First-principles data

At the SG4 level, molybdenum diphosphide (space group C2/m) (in the unit cell of NbP<sub>2</sub>) shows a density of states within about 0.2 eV of the Fermi level of 0.332 states/eV per atom.
According to rVV10, PbP (space group P-3m1) (remark: doubtful) has a density of states within about 0.2 eV of the Fermi level of 0.599 states/eV per atom.
According to HSE06, Co<sub>2</sub>P<sub>2</sub>Y (space group I4/mmm) (biaxially strained by -2.4% in the (100) plane) has a density of states within about 0.2 eV of the Fermi level of 0.201 states/eV per atom, a spin polarisation near the Fermi level of 13.71 %, a largest spin moment on one atom of 1.016 μB, an energy relative to the unstrained cell of 19.51 meV/atom and a mean in-plane stress, positive in tension of -9.995 GPa.
At the vdW-DF-C09 level, ordered Sn<sub>0.375</sub>Ge<sub>0.625</sub> (space group P-4m2) (biaxially strained by +0.75% in the (110) plane) shows a density of states within about 0.2 eV of the Fermi level of 0.057 states/eV per atom.
According to r2SCAN+rVV10, W2TiSi2C5 (space group R3m) (+3% uniaxial strain along [0001], other dimensions held) has a density of states within about 0.2 eV of the Fermi level of 0.333 states/eV per atom, an energy relative to the unstrained cell of 13.37 meV/atom and a uniaxial stress, positive in tension of 11.84 GPa.
According to PBEsol, Ir<sub>2</sub>Mo<sub>5</sub>Ta (space group P-4m2) has a density of states within about 0.2 eV of the Fermi level of 1.093 states/eV per atom, a shear modulus (Hill average) of 120.7 GPa, a Young's modulus (Hill average) of 318.7 GPa, an elastic constant C11 of 544.7 GPa, an elastic constant C12 of 177.5 GPa and an elastic constant C13 of 173.4 GPa.
According to HISS+SOC, WMoSiGe3 (space group Cm) has a density of states within about 0.2 eV of the Fermi level of 0.064 states/eV per atom.
According to HSE06, HfTiPd2W2 (space group Imm2) (+2.25% uniaxial strain along [010]) has a density of states within about 0.2 eV of the Fermi level of 0.566 states/eV per atom, an energy relative to the unstrained cell of 7.208 meV/atom and a uniaxial stress, positive in tension of 5.639 GPa.
According to HSE06, D022 trinickel aluminide has a density of states within about 0.2 eV of the Fermi level of 0.457 states/eV per atom and a mean Fermi velocity of 4.495 10⁵ m/s.
According to WC, Ir<sub>2</sub>LaTi<sub>2</sub> (space group I4/mmm) has a density of states within about 0.2 eV of the Fermi level of 0.955 states/eV per atom.
According to LDA (VWN), germanium phosphide (space group P-6m2) has a density of states within about 0.2 eV of the Fermi level of 0.431 states/eV per atom and a mean Fermi velocity of 10.70 10⁵ m/s.
According to PBEsol, AlO<sub>6</sub>Sr<sub>2</sub>Zr (space group Fm-3m) has a density of states within about 0.2 eV of the Fermi level of 0.459 states/eV per atom, a shear modulus (Hill average) of 87.85 GPa, a Young's modulus (Hill average) of 223.3 GPa, an elastic constant C11 of 299.7 GPa, an elastic constant C12 of 93.49 GPa and an elastic constant C44 of 78.94 GPa.
According to MS-B86bl, AuInSn (space group P4<sub>2</sub>/mmc) has a density of states within about 0.2 eV of the Fermi level of 0.330 states/eV per atom.
According to LDA, Pt<sub>3</sub>Si<sub>2</sub> (space group P-3m1) has a density of states within about 0.2 eV of the Fermi level of 0.370 states/eV per atom.
At the HSE06 level, In<sub>2</sub>La<sub>5</sub>N<sub>2</sub>Y (space group I4/mmm) shows a density of states within about 0.2 eV of the Fermi level of 0.379 states/eV per atom, a shear modulus (Hill average) of 50.06 GPa, a Young's modulus (Hill average) of 122.5 GPa, an elastic constant C11 of 132.4 GPa, an elastic constant C12 of 44.79 GPa and an elastic constant C13 of 42.90 GPa.
At the LDA level, AgAu<sub>5</sub>In<sub>2</sub> (space group I4/mmm) shows a density of states within about 0.2 eV of the Fermi level of 0.311 states/eV per atom.